First-principles data

| Crystal | Space group | Case | Method | Remark | Net p spin on the atom (in its PAW sphere) [electrons] |
|---|---|---|---|---|---|
| alpha-Al2O3 | R-3c | Pd on Al's site, charge 0, spin 1/2, about C1 symmetry, nucleus: O with 3 Al at 1.87 to 2.02 Å and 1 Pd at 2.01 Å, 2.01 Å from the atom with the most spin, mean of 3 alike | hybrid DFT (HSE06) | - | 0.018 |
| gallium(III) nitride | - | vacancy–Mn defect pair (V$_\text{Ga}$–Mn$_\text{Ga}$), charge +1, spin 2, about C1 symmetry, nucleus: N with 3 Ga at 1.93 Å, 5.13 Å from the atom with the most spin | hybrid DFT (HSE06) | a state with opposed spins is lower; the ground state is unsure | 0.529 |
| β-gallium(III) oxide | C2/m | Li–Hf defect pair (Li$_\text{Ga}$–Hf$_\text{Ga}$), charge 0, spin 1/2, on the Ga site with 6 O at a mean 2.00 Å and the Ga site with 6 O at a mean 2.00 Å, about C1 symmetry, nucleus: O with 2 Ga at 1.90 to 2.06 Å and 1 Li at 2.13 Å, with the most spin | hybrid DFT (HSE06) | - | 0.707 |
| monoclinic ZrO2 | P21/c | C on O's site next to Ta on Zr's site, charge 0, spin 1/2, on the O site with 4 Zr at a mean 2.21 Å, about C1 symmetry, nucleus: O with 4 Zr at 2.15 to 2.27 Å, 2.76 Å from the atom with the most spin | hybrid DFT (HSE06) | this charge is never the stable one | 0.014 |
| magnesia | - | vacancy–N defect pair (V$_\text{O}$–N$_\text{O}$), charge +2, spin 1/2, about C2 symmetry, nucleus: O with 6 Mg at 2.07 to 2.17 Å, 2.9 Å from the atom with the most spin, mean of 2 alike | hybrid DFT (HSE06) | - | 0.017 |
| HZO | Pc | substitutional Y impurity at the Hf site, polar orthorhombic phase, Hf and Zr in alternate (001) planes, charge +1, spin 1, about C1 symmetry, nucleus: O with 2 Zr at 2.11 to 2.16 Å, 1 O at 2.29 Å and 1 Y at 2.35 Å, 4.38 Å from the atom with the most spin | hybrid DFT (HSE06) | a lower, rearranged state exists; the defect's images may have set the spin's place | 0.461 |
| monoclinic HfO2 | P21/c | Al on Hf's site next to Sn on Hf's site, charge 0, spin 1/2, about C1 symmetry, nucleus: O with 1 Sn at 2.04 Å and 2 Hf at 2.07 to 2.17 Å, 2.77 Å from the atom with the most spin | hybrid DFT (HSE06) | a lower, rearranged state exists | 0.027 |
| aluminum nitride | - | Ga–C defect pair (Ga$_\text{Al}$–C$_\text{N}$), charge +1, spin 1, about C1 symmetry, nucleus: N with 3 Al at 1.89 to 1.90 Å and 1 Ga at 1.94 Å, 3.11 Å from the atom with the most spin | hybrid DFT (HSE06) | - | 0.057 |
| quartz (silicon dioxide) | P3$_{2}$21 | S–B defect pair (S$_\text{O}$–B$_\text{Si}$), charge +2, spin 1/2, about C1 symmetry, nucleus: O with 1 S at 1.58 Å and 1 Si at 1.74 Å, 1.58 Å from the atom with the most spin | hybrid DFT (HSE06) | - | 0.154 |
| h-BN | P63/mmc | Mg on B's site next to O on N's site, at the measured lattice, charge +1, spin 1/2, about Cs symmetry, nucleus: N with 3 B at 1.44 to 1.45 Å, 2.43 Å from the atom with the most spin, mean of 2 alike, the higher in isotropic coupling's size of 2 such | hybrid DFT (HSE06) | - | 0.021 |